Simulation summary

Formula & Space group & Functional & Remark & Result \\
\hline
rhombohedral intermetallic Sc$_4$Ru$_2$PdCu & R$\bar{3}$m & r2SCAN & - & ρλ along the worst axis 14.1 ×10⁻¹⁶ Ω m² \\
Zn5SeS4 & P3m1 & r2SCAN & - & shear modulus 33.9 GPa; elastic modulus 88.3 GPa; Poisson ratio (ν) 0.30; density 4.39 g/cm^3; bulk modulus B 75.0 GPa; universal anisotropy index A^U 0.22 \\
orthorhombic strontium manganese nitride (SrMnN$_2$) & Cmce & r2SCAN & - & electron effective mass 3.00 m₀ \\
HfZrZn & I4mm & r2SCAN & metallic, and in good metals electrons carry most of the heat & Pugh's ratio B/G 1.94; longitudinal sound velocity 4.51 km/s; transverse speed of sound 2.49 km/s; average sound speed v$_{avg}$ 2.77 km/s; Debye temperature T$_D$ 304 K; lower limit of lattice thermal conductivity 0.72 W/mK \\